Calculated properties

With HSE06 on r²SCAN+rVV10 geometries, we obtain for Pca2₁ HfO<sub>2</sub> with Ga on 12.5% and Nb on 12.5% of the cation sites (cell relaxed to zero stress, single Hf<sub>24</sub>Ga<sub>4</sub>Nb<sub>4</sub>O<sub>64</sub> SQS, lowest-energy polarization inversion path found with no imposed uniformity, 32 f.u.) (remark: the saddle is unconfirmed) a calculated energy band gap (at the transition state) of 4.8 eV. Calculations on the reaction O-H* + MoO2Cl2 → O-MoO2Cl* + HCl at a full inhibitor layer of trimethoxy(propyl)silane (bound by Si(nPr)(OMe)3 + H* → SiC5H13O2* + CH4O; 2.3 per nm²) on hydroxylated ZrO<sub>2</sub>(-111) in the monoclinic phase, with 4.5 bridging OH/nm² (10 Pa gas pressure, 1.33 nm² cell) with transition-state theory on r²SCAN+rVV10 (remark: not checked against measurements; no saddle was found; the products lie above the transition state; with estimated vibrations) yield a lg of the reactive collision probability at the surface at 400 °C of -8.6. Calculations on L12 ZrIr<sub>3</sub> (cell and coordinates from the r²SCAN meta-GGA) with DFT (PBEsol) yield a ρ₀λ figure of merit in the constant-mean-free-path approximation of 7.94 ×10⁻¹⁶ Ω m². Calculations on the reaction Mo(CH2CHCH2)Cp(CO)2(g) + 6 O3(g) → Mo(s) + 10 CO2(g) + 5 H2(g) with CCSD(T) with measured sublimation enthalpies yield a reaction enthalpy at 298 K of -48.37 eV. Calculations on Ag_4/ML-MoS<sub>2</sub> (ML = monolayer) (most stable horizontal arrangement) with r²SCAN+rVV10 yield a shortest Ag-Ag distance in the cluster of 2.63 Å, a shortest distance to a surface S atom of 2.57 Å, a net atomic charge summed over the cluster, Bader method of 0.45 e, a net spin magnetisation of the cluster by Hirshfeld partitioning of 0.0 μB and an adhesion energy from a single-point free-cluster reference at the supported geometry (positive if bound) of 1.72 eV. Calculations on a tin dopant on a nitrogen site (SnN) in Ta<sub>2</sub>N (P-31m, trigonal) (most favorable crystallographically distinct site) with r2SCAN meta-GGA (remark: not checked against measurements) yield a heat of solution of tin (references: bulk Sn, N<sub>2</sub>) of 10.20 eV. With HISS, we obtain for missing O atom with N added, near the boundary of amorphous Al<sub>2</sub>O<sub>3</sub> on amorphous InGaZn<sub>4</sub>O<sub>7</sub> (1.0 Å into the a-InGaZn<sub>4</sub>O<sub>7</sub> from interface 1) (remark: one site in one model; includes a wider rearrangement of the stack; not checked against measurements) a N binding energy at fixed charge state q = +1 (free-atom reference, positive = bound) of 3.95 eV. With r²SCAN-D4//ωB97X-D3(BJ), we obtain for the gas-phase dissociation SiCpCl3 → SiCpCl2 + Cl (remark: not checked against measurements) an energy required to break the bond at T = 0 K of 4.63 eV.